Relaxed structures from a DFT study of the etch step *Ga + *SbH2 + HBr(g) → *Ga-Br + SbH3(g) (HBr turning SbH2 into SbH3; once the site has reacted with 2 HBr) on bare GaSb(110)

They can include metastable forms, forms that only their symmetry keeps from distorting, and reference structures, such as a clean host or a free molecule. Many lattices were held, and may come from another functional. Learned potentials proposed many of the starting structures, and made any amorphous part.

A slab (3 Br, 30 Ga, 3 H and 30 Sb atoms), relaxed in r2SCAN+rVV10 with the first 24 atoms held:
66
Lattice="12.9496 0 0 0 12.209 0 0 0 27.5" pbc="T T F"
Sb 2.157 4.775 6.002
Sb 6.475 4.777 6
Sb 10.793 4.775 6.002
Sb 2.159 10.876 6
Sb 6.475 10.875 6
Sb 10.791 10.876 6
Ga 0 3.484 6.759
Ga 4.317 3.487 6.758
Ga 8.633 3.487 6.758
Ga 0 9.585 6.756
Ga 4.316 9.586 6.758
Ga 8.633 9.586 6.758
Sb 0 1.48 8.437
Sb 4.318 1.482 8.436
Sb 8.632 1.482 8.436
Ga 2.156 6.043 8.356
Ga 6.475 6.041 8.355
Ga 10.794 6.043 8.356
Sb 0 7.59 8.443
Sb 4.316 7.584 8.438
Sb 8.634 7.584 8.438
Ga 2.16 12.147 8.351
Ga 6.475 12.145 8.352
Ga 10.789 12.147 8.351
Ga 4.295 9.198 10.548
Ga 0.003 2.987 10.613
Ga 4.291 3.028 10.604
Ga 8.667 3.031 10.605
Sb 6.478 4.541 10.551
Sb 2.138 4.561 10.586
Sb 10.817 4.564 10.59
Ga -0.001 9.107 10.618
Ga 8.655 9.157 10.589
Sb 2.124 10.698 10.588
Sb 6.485 10.701 10.611
Sb 10.816 10.687 10.589
Ga 6.462 6.294 12.528
Sb 4.301 1.422 12.723
Sb 8.661 1.45 12.736
Sb 4.215 7.622 12.664
Sb 8.723 7.589 12.733
Sb 0.008 1.549 12.809
Ga 2.14 5.958 12.849
Sb 12.944 7.543 12.775
Ga 2.1 12.129 12.845
Ga 10.856 12.132 12.836
Ga 10.816 5.931 12.875
Ga 6.491 12.117 12.901
Ga 0.005 9.573 14.442
Ga 4.294 9.561 14.408
Ga 8.668 9.585 14.424
Ga 3.993 3.12 14.685
Sb 6.124 4.768 14.665
Ga 9.193 2.896 14.86
Ga 0.044 3.191 14.91
H 7.735 4.115 14.891
Sb 2.122 4.831 15.249
Sb 6.473 10.785 15.215
Sb 2.165 10.864 15.209
Sb 10.806 10.883 15.21
Sb 10.893 4.806 15.276
H 6.182 5.707 16.089
H 6.187 1.804 16.729
Br 0.106 1.701 16.763
Br 8.26 1.801 16.812
Br 4.677 1.785 16.898

A slab (3 Br, 30 Ga, 3 H and 30 Sb atoms), relaxed in r2SCAN+rVV10 with the first 24 atoms held:
66
Lattice="12.9496 0 0 0 12.209 0 0 0 27.5" pbc="T T F"
Sb 2.157 4.775 6.002
Sb 6.475 4.777 6
Sb 10.793 4.775 6.002
Sb 2.159 10.876 6
Sb 6.475 10.875 6
Sb 10.791 10.876 6
Ga 0 3.484 6.759
Ga 4.317 3.487 6.758
Ga 8.633 3.487 6.758
Ga 0 9.585 6.756
Ga 4.316 9.586 6.758
Ga 8.633 9.586 6.758
Sb 0 1.48 8.437
Sb 4.318 1.482 8.436
Sb 8.632 1.482 8.436
Ga 2.156 6.043 8.356
Ga 6.475 6.041 8.355
Ga 10.794 6.043 8.356
Sb 0 7.59 8.443
Sb 4.316 7.584 8.438
Sb 8.634 7.584 8.438
Ga 2.16 12.147 8.351
Ga 6.475 12.145 8.352
Ga 10.789 12.147 8.351
Sb 6.474 4.504 10.538
Ga 0.001 2.981 10.615
Ga 4.272 3.017 10.605
Ga 8.683 3.015 10.615
Sb 2.134 4.556 10.573
Sb 10.817 4.559 10.578
Ga 12.944 9.121 10.609
Ga 4.307 9.197 10.554
Ga 8.644 9.154 10.6
Sb 2.128 10.691 10.578
Sb 6.49 10.719 10.629
Sb 10.808 10.697 10.602
Ga 6.416 6.32 12.437
Sb 4.307 1.429 12.719
Sb 12.947 7.536 12.74
Sb 4.19 7.646 12.695
Sb 0.026 1.549 12.812
Sb 8.666 1.501 12.787
Ga 2.138 5.946 12.828
Ga 10.827 5.932 12.848
Sb 8.706 7.571 12.758
Ga 2.11 12.113 12.832
Ga 6.504 12.134 12.934
Ga 10.848 12.147 12.854
Ga 4.299 9.607 14.438
Ga 8.64 9.596 14.432
Ga 12.946 9.551 14.413
Sb 6.445 4.921 14.842
Ga 3.612 2.749 14.862
Ga 0.113 3.209 14.913
Ga 9.409 2.827 14.953
H 8.131 4.602 15.118
Sb 2.217 4.871 15.238
Sb 2.129 10.861 15.207
Sb 10.805 10.855 15.204
Sb 10.996 4.849 15.251
Sb 6.476 10.831 15.26
H 5.913 3.415 15.461
H 6.204 5.837 16.256
Br 0.041 1.701 16.735
Br 4.231 1.592 16.78
Br 8.548 1.778 16.828

A slab (3 Br, 30 Ga, 3 H and 30 Sb atoms), relaxed in r2SCAN+rVV10 with the first 24 atoms held:
66
Lattice="12.9496 0 0 0 12.209 0 0 0 27.5" pbc="T T F"
Sb 2.157 4.775 6.002
Sb 6.475 4.777 6
Sb 10.793 4.775 6.002
Sb 2.159 10.876 6
Sb 6.475 10.875 6
Sb 10.791 10.876 6
Ga 0 3.484 6.759
Ga 4.317 3.487 6.758
Ga 8.633 3.487 6.758
Ga 0 9.585 6.756
Ga 4.316 9.586 6.758
Ga 8.633 9.586 6.758
Sb 0 1.48 8.437
Sb 4.318 1.482 8.436
Sb 8.632 1.482 8.436
Ga 2.156 6.043 8.356
Ga 6.475 6.041 8.355
Ga 10.794 6.043 8.356
Sb 0 7.59 8.443
Sb 4.316 7.584 8.438
Sb 8.634 7.584 8.438
Ga 2.16 12.147 8.351
Ga 6.475 12.145 8.352
Ga 10.789 12.147 8.351
Ga 0.015 3.008 10.608
Ga 4.309 2.997 10.618
Ga 8.641 3.013 10.61
Sb 6.471 4.544 10.557
Sb 10.802 4.54 10.562
Sb 2.167 4.556 10.585
Ga 0.002 9.131 10.603
Ga 4.304 9.173 10.57
Ga 8.638 9.169 10.571
Sb 2.136 10.699 10.589
Sb 6.473 10.708 10.619
Sb 10.808 10.692 10.587
Ga 6.481 6.216 12.606
Sb 8.615 1.437 12.741
Ga 10.784 6.024 12.745
Sb 0.006 7.547 12.731
Sb 4.259 7.626 12.721
Sb 8.683 7.63 12.71
Sb 4.309 1.459 12.767
Sb 12.934 1.49 12.789
Ga 2.155 5.99 12.824
Ga 2.155 12.131 12.845
Ga 6.451 12.082 12.942
Ga 10.788 12.097 12.861
Ga 0.016 9.551 14.41
Ga 0.087 3.502 14.488
Ga 4.333 9.598 14.454
Ga 8.677 9.428 14.631
Sb 6.088 4.682 14.741
Ga 9.168 2.83 14.881
Ga 3.982 2.966 14.9
H 7.663 3.991 15.092
Sb 10.837 4.811 15.115
Sb 2.169 4.847 15.238
Sb 10.834 10.847 15.204
Sb 2.149 10.858 15.197
Sb 6.505 10.809 15.286
H 6.126 5.71 16.103
H 9.781 6.503 16.166
Br 8.836 7.591 16.722
Br 4.329 1.719 16.845
Br 8.772 1.694 16.859

A slab (3 Br, 30 Ga, 3 H and 30 Sb atoms), relaxed in r2SCAN+rVV10 with the first 24 atoms held:
66
Lattice="12.9496 0 0 0 12.209 0 0 0 27.5" pbc="T T F"
Sb 2.157 4.775 6.002
Sb 6.475 4.777 6
Sb 10.793 4.775 6.002
Sb 2.159 10.876 6
Sb 6.475 10.875 6
Sb 10.791 10.876 6
Ga 0 3.484 6.759
Ga 4.317 3.487 6.758
Ga 8.633 3.487 6.758
Ga 0 9.585 6.756
Ga 4.316 9.586 6.758
Ga 8.633 9.586 6.758
Sb 0 1.48 8.437
Sb 4.318 1.482 8.436
Sb 8.632 1.482 8.436
Ga 2.156 6.043 8.356
Ga 6.475 6.041 8.355
Ga 10.794 6.043 8.356
Sb 0 7.59 8.443
Sb 4.316 7.584 8.438
Sb 8.634 7.584 8.438
Ga 2.16 12.147 8.351
Ga 6.475 12.145 8.352
Ga 10.789 12.147 8.351
Ga 4.289 9.209 10.544
Ga 0.001 2.986 10.615
Ga 4.293 3.024 10.607
Ga 8.664 3.028 10.606
Sb 6.476 4.541 10.555
Sb 2.139 4.557 10.584
Sb 10.814 4.56 10.589
Ga 12.948 9.097 10.62
Ga 8.659 9.158 10.587
Sb 2.115 10.702 10.588
Sb 6.485 10.7 10.61
Sb 10.822 10.686 10.588
Ga 6.459 6.31 12.526
Sb 4.296 1.423 12.728
Sb 8.657 1.432 12.728
Sb 4.205 7.627 12.658
Sb 8.727 7.59 12.732
Sb 0.004 1.56 12.821
Ga 2.138 5.951 12.849
Sb 12.937 7.529 12.774
Ga 2.093 12.133 12.845
Ga 10.86 12.132 12.834
Ga 10.808 5.914 12.88
Ga 6.48 12.111 12.904
Ga 4.281 9.558 14.408
Ga 8.661 9.583 14.424
Ga 12.944 9.563 14.433
Sb 6.118 4.765 14.647
Ga 3.989 3.12 14.695
Ga 9.189 2.875 14.849
H 7.71 4.05 14.802
Ga 0.031 3.194 14.937
Sb 6.463 10.779 15.217
Sb 2.151 10.858 15.204
Sb 10.802 10.879 15.205
Sb 2.115 4.829 15.253
Sb 10.869 4.797 15.287
H 6.251 5.654 16.098
H 6.211 1.818 16.729
Br 0.096 1.699 16.782
Br 8.245 1.804 16.816
Br 4.692 1.8 16.898

A slab (3 Br, 30 Ga, 3 H and 30 Sb atoms), relaxed in r2SCAN+rVV10 with the first 24 atoms held:
66
Lattice="12.9496 0 0 0 12.209 0 0 0 27.5" pbc="T T F"
Sb 2.157 4.775 6.002
Sb 6.475 4.777 6
Sb 10.793 4.775 6.002
Sb 2.159 10.876 6
Sb 6.475 10.875 6
Sb 10.791 10.876 6
Ga 0 3.484 6.759
Ga 4.317 3.487 6.758
Ga 8.633 3.487 6.758
Ga 0 9.585 6.756
Ga 4.316 9.586 6.758
Ga 8.633 9.586 6.758
Sb 0 1.48 8.437
Sb 4.318 1.482 8.436
Sb 8.632 1.482 8.436
Ga 2.156 6.043 8.356
Ga 6.475 6.041 8.355
Ga 10.794 6.043 8.356
Sb 0 7.59 8.443
Sb 4.316 7.584 8.438
Sb 8.634 7.584 8.438
Ga 2.16 12.147 8.351
Ga 6.475 12.145 8.352
Ga 10.789 12.147 8.351
Ga 0.003 3.008 10.605
Ga 4.305 3.006 10.611
Ga 8.651 3.025 10.602
Sb 6.472 4.546 10.558
Sb 2.158 4.553 10.578
Sb 10.801 4.558 10.579
Ga 0.004 9.122 10.603
Ga 4.303 9.174 10.568
Ga 8.637 9.152 10.598
Sb 2.136 10.697 10.585
Sb 6.476 10.705 10.62
Sb 10.809 10.677 10.582
Ga 6.463 6.211 12.617
Sb 8.643 1.447 12.72
Sb 0.003 7.53 12.725
Sb 4.246 7.624 12.705
Sb 0.002 1.495 12.782
Sb 4.3 1.476 12.762
Ga 2.156 5.976 12.819
Ga 10.799 5.975 12.823
Sb 8.686 7.597 12.756
Ga 2.154 12.13 12.836
Ga 10.803 12.116 12.826
Ga 6.461 12.13 12.91
Ga 0.002 9.544 14.382
Ga 8.629 9.602 14.447
Ga 0.012 3.509 14.478
Ga 4.286 9.535 14.511
Sb 6.105 4.652 14.739
Ga 9.246 2.824 14.862
Ga 3.97 2.975 14.905
H 7.636 3.829 14.899
Sb 2.137 4.825 15.219
Sb 10.84 4.839 15.237
Sb 6.462 10.847 15.245
Sb 10.821 10.849 15.182
Sb 2.116 10.873 15.179
H 6.359 5.594 16.14
Br 8.766 1.638 16.806
Br 4.315 1.71 16.845
Br 4.101 7.793 16.992
H 4.844 8.832 17.635

A slab (3 Br, 30 Ga, 3 H and 30 Sb atoms), relaxed in r2SCAN+rVV10 with the first 24 atoms held:
66
Lattice="12.9496 0 0 0 12.209 0 0 0 27.5" pbc="T T F"
Sb 2.157 4.775 6.002
Sb 6.475 4.777 6
Sb 10.793 4.775 6.002
Sb 2.159 10.876 6
Sb 6.475 10.875 6
Sb 10.791 10.876 6
Ga 0 3.484 6.759
Ga 4.317 3.487 6.758
Ga 8.633 3.487 6.758
Ga 0 9.585 6.756
Ga 4.316 9.586 6.758
Ga 8.633 9.586 6.758
Sb 0 1.48 8.437
Sb 4.318 1.482 8.436
Sb 8.632 1.482 8.436
Ga 2.156 6.043 8.356
Ga 6.475 6.041 8.355
Ga 10.794 6.043 8.356
Sb 0 7.59 8.443
Sb 4.316 7.584 8.438
Sb 8.634 7.584 8.438
Ga 2.16 12.147 8.351
Ga 6.475 12.145 8.352
Ga 10.789 12.147 8.351
Ga 0.002 2.992 10.612
Ga 4.297 3.035 10.599
Ga 8.67 3.023 10.607
Sb 6.486 4.543 10.564
Sb 2.143 4.564 10.584
Sb 10.813 4.564 10.579
Ga -0.001 9.108 10.61
Ga 4.3 9.181 10.566
Ga 8.643 9.159 10.592
Sb 2.126 10.691 10.586
Sb 6.477 10.708 10.612
Sb 10.813 10.682 10.586
Ga 6.493 6.255 12.585
Sb 4.286 1.402 12.715
Sb 8.68 1.46 12.742
Sb 4.253 7.62 12.707
Sb 8.723 7.611 12.748
Sb 12.942 1.563 12.811
Ga 2.152 5.991 12.829
Sb 12.941 7.54 12.755
Ga 2.072 12.125 12.838
Ga 10.857 12.125 12.832
Ga 10.806 5.94 12.851
Ga 6.518 12.126 12.902
Ga 0.002 9.557 14.427
Ga 4.296 9.597 14.423
Ga 8.661 9.611 14.442
Ga 3.842 3.26 14.469
Sb 6.106 4.682 14.712
Ga 9.292 2.826 14.904
Ga 12.906 3.211 14.917
H 7.568 3.786 14.977
Sb 6.468 10.84 15.231
Sb 2.145 10.872 15.203
Sb 10.825 10.879 15.209
Sb 2.024 4.865 15.253
Sb 10.833 4.859 15.257
H 6.189 5.58 16.157
Br 0.04 1.719 16.748
Br 8.771 1.629 16.844
H 7.066 0.173 18.25
Br 6.546 11.739 19.414

A slab (3 Br, 30 Ga and 29 Sb atoms), relaxed in r2SCAN+rVV10 with the first 24 atoms held:
62
Lattice="12.9496 0 0 0 12.209 0 0 0 27.5" pbc="T T F"
Sb 2.157 4.775 6.002
Sb 6.475 4.777 6
Sb 10.793 4.775 6.002
Sb 2.159 10.876 6
Sb 6.475 10.875 6.001
Sb 10.791 10.876 6
Ga 0 3.484 6.759
Ga 4.317 3.487 6.758
Ga 8.633 3.487 6.758
Ga 0 9.585 6.756
Ga 4.316 9.586 6.758
Ga 8.633 9.586 6.758
Sb 0 1.48 8.437
Sb 4.318 1.482 8.436
Sb 8.632 1.482 8.436
Ga 2.156 6.043 8.356
Ga 6.475 6.041 8.355
Ga 10.794 6.043 8.356
Sb 0 7.59 8.443
Sb 4.316 7.584 8.438
Sb 8.634 7.584 8.438
Ga 2.16 12.147 8.35
Ga 6.475 12.145 8.352
Ga 10.789 12.147 8.35
Sb 6.474 4.529 10.537
Ga -0.001 3.01 10.611
Ga 4.288 3.031 10.585
Ga 8.659 3.027 10.591
Sb 2.144 4.574 10.585
Sb 10.803 4.571 10.584
Ga 0 9.145 10.596
Ga 4.32 9.139 10.607
Ga 8.628 9.14 10.606
Sb 2.156 10.686 10.591
Sb 6.474 10.698 10.618
Sb 10.794 10.686 10.591
Ga 6.476 6.131 12.627
Sb 4.32 1.484 12.714
Sb 8.627 1.482 12.718
Sb 0 7.58 12.728
Sb 12.948 1.499 12.791
Ga 2.133 6.01 12.826
Ga 10.818 6.009 12.822
Sb 4.278 7.58 12.774
Sb 8.673 7.58 12.772
Ga 2.162 12.144 12.831
Ga 10.785 12.143 12.831
Ga 6.473 12.139 12.893
Ga 4.324 9.608 14.445
Ga 8.624 9.607 14.44
Ga 12.945 9.596 14.393
Ga 0 3.52 14.486
Br 6.48 4.538 14.586
Ga 3.936 3.01 14.803
Ga 9.008 3.016 14.802
Sb 2.142 4.862 15.221
Sb 10.808 4.864 15.218
Sb 2.146 10.879 15.188
Sb 6.475 10.883 15.249
Sb 10.798 10.881 15.19
Br 4.499 1.883 16.746
Br 8.443 1.893 16.748

A slab (3 Br, 30 Ga and 29 Sb atoms), relaxed in r2SCAN+rVV10 with the first 24 atoms held:
62
Lattice="12.9496 0 0 0 12.209 0 0 0 27.5" pbc="T T F"
Sb 2.157 4.775 6.002
Sb 6.475 4.777 6
Sb 10.793 4.775 6.002
Sb 2.159 10.876 6
Sb 6.475 10.875 6
Sb 10.791 10.876 6
Ga 0 3.484 6.759
Ga 4.317 3.487 6.758
Ga 8.633 3.487 6.758
Ga 0 9.585 6.756
Ga 4.316 9.586 6.758
Ga 8.633 9.586 6.758
Sb 0 1.48 8.437
Sb 4.318 1.482 8.436
Sb 8.632 1.482 8.436
Ga 2.156 6.043 8.356
Ga 6.475 6.041 8.355
Ga 10.794 6.043 8.356
Sb 0 7.59 8.443
Sb 4.316 7.584 8.438
Sb 8.634 7.584 8.438
Ga 2.16 12.147 8.351
Ga 6.475 12.145 8.352
Ga 10.789 12.147 8.351
Sb 6.485 4.51 10.53
Ga 0.002 2.994 10.611
Ga 4.287 3.027 10.589
Ga 8.684 3.015 10.601
Sb 2.138 4.571 10.587
Sb 10.816 4.57 10.579
Ga 8.632 9.138 10.612
Ga 12.948 9.134 10.607
Ga 4.306 9.168 10.58
Sb 2.142 10.702 10.598
Sb 6.478 10.704 10.616
Sb 10.797 10.685 10.597
Ga 6.437 6.205 12.535
Sb 4.329 1.418 12.71
Sb 8.68 1.488 12.747
Sb 4.237 7.606 12.728
Sb 0.002 1.567 12.811
Ga 2.112 6.018 12.828
Sb 8.677 7.563 12.774
Sb 12.911 7.579 12.759
Ga 10.852 12.144 12.84
Ga 10.802 5.948 12.851
Ga 6.545 12.128 12.904
Ga 2.095 12.15 12.855
Ga 3.955 3.417 14.325
Ga 4.3 9.593 14.43
Ga 8.636 9.591 14.445
Ga 12.934 9.599 14.44
Br 6.25 4.583 14.556
Ga 9.139 2.954 14.88
Ga 12.945 3.222 14.908
Sb 2.085 4.892 15.25
Sb 10.845 4.865 15.248
Sb 6.462 10.846 15.237
Sb 2.153 10.879 15.209
Sb 10.783 10.893 15.212
Br 0.014 1.722 16.739
Br 8.241 1.931 16.749

A slab (3 Br, 30 Ga and 29 Sb atoms), relaxed in r2SCAN+rVV10 with the first 24 atoms held:
62
Lattice="12.9496 0 0 0 12.209 0 0 0 27.5" pbc="T T F"
Sb 2.157 4.775 6.002
Sb 6.475 4.777 6
Sb 10.793 4.775 6.002
Sb 2.159 10.876 6
Sb 6.475 10.875 6
Sb 10.791 10.876 6
Ga 0 3.484 6.759
Ga 4.317 3.487 6.758
Ga 8.633 3.487 6.758
Ga 0 9.585 6.756
Ga 4.316 9.586 6.758
Ga 8.633 9.586 6.758
Sb 0 1.48 8.437
Sb 4.318 1.482 8.436
Sb 8.632 1.482 8.436
Ga 2.156 6.043 8.356
Ga 6.475 6.041 8.355
Ga 10.794 6.043 8.356
Sb 0 7.59 8.443
Sb 4.316 7.584 8.438
Sb 8.634 7.584 8.438
Ga 2.16 12.147 8.351
Ga 6.475 12.145 8.352
Ga 10.789 12.147 8.351
Sb 6.478 4.48 10.548
Ga 0.001 2.982 10.616
Ga 4.255 3.008 10.609
Ga 8.699 3 10.613
Sb 2.131 4.562 10.571
Sb 10.819 4.561 10.57
Ga 0.001 9.123 10.607
Ga 4.311 9.176 10.575
Ga 8.64 9.166 10.59
Sb 2.136 10.698 10.597
Sb 6.478 10.719 10.629
Sb 10.813 10.695 10.596
Ga 6.471 6.428 12.283
Sb 4.302 1.47 12.747
Sb -0.001 7.553 12.739
Sb 4.209 7.598 12.747
Sb 8.659 1.473 12.757
Sb 0.005 1.566 12.822
Ga 2.109 5.934 12.838
Ga 10.84 5.934 12.835
Sb 8.735 7.591 12.761
Ga 10.852 12.143 12.848
Ga 2.107 12.145 12.852
Ga 6.48 12.145 12.925
Ga 4.311 9.615 14.433
Ga 8.636 9.619 14.436
Ga 12.948 9.564 14.423
Ga 3.667 2.863 14.876
Ga 9.301 2.87 14.888
Ga 0.008 3.24 14.921
Sb 2.114 4.879 15.245
Sb 10.859 4.885 15.245
Sb 2.141 10.867 15.211
Sb 10.808 10.871 15.209
Sb 6.472 10.855 15.258
Br 12.942 1.712 16.728
Br 4.426 1.775 16.757
Br 8.485 1.813 16.763
